Compound; Symmetry; Theory; Length of lattice vector a [Å]; c [Å]; Density [g/cm³]; Mean nearest-neighbour distance [Å]
Zn3BeTeS3; R3m; DFT-r2SCAN; 7.685; 9.497; 4.399; 2.266